* Sc5C(11-20) slab (R-3m, No. 166), d_slab = 8.1 Å: PBEsol work function 3.13 eV
* Pu2Ni2Sn (P4/mbm), (100) surface, 3.5 Å film: PBEsol+SOC (remark: not the ground state) work function 2.97 eV
* stannite-type ZnCu2GeSe4, Ru(Cu), 1 out of 8: r2SCAN length of lattice vector a 5.595 Å, cell length c 11.26 Å, mean dopant–neighbour distance over the 4 closest atoms 2.457 Å, volume change per atom 1.166 %
* Fe2NbZrAsP (Pmn21, No. 31): LDA average DOS within approximately ±0.4 eV of the Fermi level 0.719 states/eV per atom
* TiIrCoAl (P4mm): r2SCAN V/N 13.2 Å³ per atom
* Ag2BeSiS4 (I-4, No. 82), In(Si), 1 out of 5: r2SCAN+SOC substitutional energy 1.31 eV
* AuKI4O12 (P1, No. 1), Sn(I) (site 3 of 4), 12.5% Sn-doped: CAM-B3LYP (remark: doubtful) calculated maximum gap around the Fermi energy 4.220 eV
* NpPd2Si2 (I4/mmm), (100) surface, 4.0 Å film: HSE06 (remark: not the ground state) calculated bandgap 0.00 eV
* SnBiSbTe4 (P2/m), sheet, 2 layers: HISS VBM depth below vacuum 5.15 eV
* Pt4TiSi3 (Cmm2): r2SCAN (remark: doubtful: the cells may differ in a second way, such as a distortion that only some of them made, so their differences needn't come from the stated change) formation enthalpy -0.60 eV atom⁻¹
* GaIn2NSb2(11-20) slab (P3m1, No. 156), d_slab = 10.3 Å: HSE06 (remark: doubtful: this k-mesh is coarse for a metal) VBM depth below vacuum 4.64 eV
* PtSn2S5Se, V(S)^{0} (site 3 of 5) in a sheet, 27-atom host supercell: HSE06 thickness excluding van der Waals radii 3.179 Å, mean outward displacement of first-shell atoms from the defect site 0.083 Å, max. displacement of host atoms 0.540 Å